crystal & symmetry & method & result \\
\hline
Hf3Zr2C2 & P3m1, no. 156 & r²SCAN & density 10.14 g/cm3; formation energy with respect to competing phases 36 meV atom⁻¹; cohesive energy of the solid 7.19 eV/atom; DOS at the Fermi level 0.48 per eV per atom \\
Ba3GaN3HF & Cc, no. 9 & r²SCAN & density 5.51 g/cm3; formation energy with respect to competing phases 15 meV atom⁻¹; cohesive energy of the solid 4.22 eV/atom \\
Li3SmI6 & C2/m, no. 12 & r2SCAN+rVV10 & density 4.59 g/cm3; formation energy with respect to competing phases 19 meV atom⁻¹ \\
Cu3In & Pmmn, no. 59 & r2SCAN+rVV10 & density 9.31 g/cm3; formation energy with respect to competing phases 24 meV atom⁻¹; cohesive energy of the solid 3.77 eV/atom; DOS at the Fermi level 0.31 per eV per atom \\
Cd3ZnGe2Si2As8 & P-4, no. 81 & r2SCAN+rVV10 & density 5.28 g/cm3; formation energy with respect to competing phases 9 meV atom⁻¹; cohesive energy of the solid 3.17 eV/atom \\
HfNb3V7Mo & R3m & r²SCAN & density 8.10 g/cm3; formation energy with respect to competing phases 15 meV atom⁻¹; cohesive energy of the solid 5.38 eV/atom; DOS at the Fermi level 1.43 per eV per atom \\
TiWGe2Si2 & F222, no. 22 & PBEsol & density 8.34 g/cm3; formation energy with respect to competing phases 122 meV atom⁻¹; DOS at the Fermi level 0.43 per eV per atom \\
Co2NiPt & P42/mmc & r²SCAN & density 12.77 g/cm3; formation energy with respect to competing phases 18 meV atom⁻¹; cohesive energy of the solid 5.05 eV/atom; DOS at the Fermi level 0.70 per eV per atom \\
CaHgTi2O6 & R3 & r²SCAN & density 6.28 g/cm3; formation energy with respect to competing phases 49 meV atom⁻¹; cohesive energy of the solid 5.65 eV/atom \\
GdMgRuB6 & Pbam, no. 55 & r²SCAN & density 6.42 g/cm3; formation energy with respect to competing phases -72 meV atom⁻¹; cohesive energy of the solid 6.03 eV/atom \\
CsBaGaSnTe4 & P2_1/c, no. 14 & r2SCAN+rVV10 & density 5.14 g/cm3; formation energy with respect to competing phases 79 meV atom⁻¹; cohesive energy of the solid 3.41 eV/atom \\
Nb2MoB2C2 & R-3m, no. 166 & rev-vdW-DF2 & density 7.68 g/cm3; formation energy with respect to competing phases 151 meV atom⁻¹; DOS at the Fermi level 0.57 per eV per atom \\